Computed values

Calculations on the tetragonal AlB₂P₂As(100) surface [I4̄m2] (6.9 Å slab) with HSE12 yield an electron affinity of 4.78 eV.
Calculations on the orthorhombic MgLaNO(100) surface [Pca2₁] (8.5 Å slab) with DFT (PBEsol) yield an electron affinity of 1.80 eV.
Calculations on a free-standing 2D crystal of In₂Si₂TeS₅ with DFT (PBEsol) (remark: doubtful) yield an electron affinity of 4.42 eV.
Calculations on a free-standing 2D crystal of monoclinic AsSBr [P2₁/m] (1L nanosheet) with rVV10 yield an electron affinity of 4.96 eV.